Calculated properties

Pt$_2$AuZn$_2$ [P4/mbm] by r²SCAN → per-atom electron population of the occupied Pt(5d) states 9.3, centroid of the occupied Pt 5d PDOS (E$_F$ = 0) -3.13 eV, per-atom electron population of the occupied Au(5d) states 9.8, centroid of the occupied Au 5d PDOS (E$_F$ = 0) -4.11 eV, per-atom electron population of the occupied Zn(3d) states 10, centroid of the occupied Zn 3d PDOS (E$_F$ = 0) -7.19 eV
Ca$_4$Au$_5$Zn$_2$ [P2/m] by r²SCAN → plasma frequency ω$_p$ 4.46 eV, Fermi-surface rms average of v$_F$ 6.57 ×10⁵ m/s, ρ$_{0λ}$ product 17.7 ×10⁻¹⁶ Ω m², smallest intraband plasma frequency 3.91 eV, max. plasma freq. 4.86 eV, ρλ along the most favorable axis 15.8 ×10⁻¹⁶ Ω m²
KYMnS3 [Cmcm] by r2SCAN+rVV10 → electron DOS mass m$_{de}$ 3.9 m₀, conduction band effective density of states N$_c$ at 300 K 1.9e+20 cm^-3, separation between the lowest conduction band and the next one of the same spin 0.06 eV, effective mass of holes 3.2 m₀, valence-band density-of-states effective mass 4.9 m₀, N$_v$ at 300 K 2.7e+20 cm^-3
C7H14N4OS [P-1] by r2SCAN+rVV10 → average volume per atom 9.0 A^3/atom
CsYHgI6 [C2] by r2SCAN+rVV10 → average volume per atom 47.9 A^3/atom
Zr$_4$GaAl [P4/mcc] by r²SCAN → average interband ε₂ between 800 and 2500 nm 32
Ca2Ni3AuGe4 [P-4m2] by r²SCAN → real dielectric function ε$_1$(633 nm) -7.1, ε$_2$ at 633 nm 12
MgAu$_{12}$Zn$_6$ [R$\bar{3}$] by r²SCAN → D(E$_F$) 0.28 per eV per atom
Y$_6$Rh$_5$Ga [Immm] by r²SCAN → plasma frequency ω$_p$ 4.28 eV, Fermi-surface rms average of v$_F$ 5.45 ×10⁵ m/s, ρ$_{0λ}$ product 15.5 ×10⁻¹⁶ Ω m², smallest intraband plasma frequency 3.83 eV, max. plasma freq. 4.59 eV, ρλ along the most favorable axis 14.0 ×10⁻¹⁶ Ω m²
Cs2Ag2Br5 [P4/mmm] by r2SCAN+rVV10 → formation enthalpy -1.14 eV per atom
YRhAg$_2$ [I4/mmm] by r²SCAN → B$_0$ 112 GPa
Sr$_2$InGaTe$_5$ [Cmc2$_1$] by r2SCAN+rVV10 shifted to the HSE06 gap → calculated absorption threshold measured from the band-gap energy 0.21 eV, photon energy hν at the 10 per micron onset of direct absorption 1.94 eV, optical absorption coefficient for vertical transitions at a wavelength of 589 nm 14 per μm, maximum theoretical PV efficiency for a 0.5-micrometer-thick absorber (direct absorption only) 25.7 %